In the lab, SiO2 (c II, P3121) shows a formation enthalpy of -3.1463 eV/atom (298.15 K, crystalline form stable below 848 K). At the PBE+D4 level, silicon dioxide (Pna21, orthorhombic) (remark: doubtful: it includes the strain energy of another functional's geometry) shows an E_form of -2.67 eV atom⁻¹. At the rev-vdW-DF2 level, ordered WS0.5Se1.5 (P-3m1, trigonal) shows a cell length a of 3.268 Å and a c-axis lattice parameter of 25.85 Å.